Calculated properties

MACE-MPA-0 (machine-learned potential) run on rhombohedral Bi₂RuFeO₆ [R3], -0.8% biaxial strain parallel to (0001) finished: strain energy = 1.011 meV atom⁻¹, mean in-plane normal stress in the tension-positive convention = -1.617 GPa